Simulation summary

1. K₂SrSnS₄ in No. 121, -4.5% (001) biaxial strain, out-of-plane dimension fixed: WC E_strain 21.64 meV per atom, average in-plane normal stress (+ tensile, − compressive) -3.215 GPa
2. CoNiCuSn₂ in No. 156, biaxial ε_∥ = -1%, (112̄0) plane: CHGNet 0.3.0 (machine-learned potential) E_strain 1.122 meV per atom, average in-plane normal stress (+ tensile, − compressive) -1.119 GPa
3. zincblende HgSe, -3% (111) biaxial strain, out-of-plane dimension fixed: PET-OMat-S (machine-learned potential) E_strain 18.10 meV per atom, average in-plane normal stress (+ tensile, − compressive) -3.321 GPa
4. In₂GaAlO₆ in No. 187, biaxial ε_∥ = +2.4%, (0001) plane: DFT (PBEsol) E_strain 11.48 meV per atom, average in-plane normal stress (+ tensile, − compressive) 6.630 GPa
5. In₄AlP₄Sb in No. 44, +1.5% strain along [010], no Poisson relaxation: DFT (LDA) E_strain 2.099 meV per atom, applied uniaxial stress (σ > 0 for tension) 1.748 GPa
6. Ag₂Ga₂S₃Te in No. 5, biaxial ε_∥ = -1.5%, (001) plane: DFT (r2SCAN) E_strain 2.240 meV per atom, average in-plane normal stress (+ tensile, − compressive) -1.017 GPa
7. CaNb₂O₆ in No. 12, biaxial ε_∥ = +0.5%, (001) plane: DFT (r2SCAN) E_strain 0.475 meV per atom, average in-plane normal stress (+ tensile, − compressive) 1.100 GPa
8. In2GaAlSb3As in P1, -2% biaxial strain in the (001) plane: PBEsol0 E_strain 6.612 meV per atom, average in-plane normal stress (+ tensile, − compressive) -1.852 GPa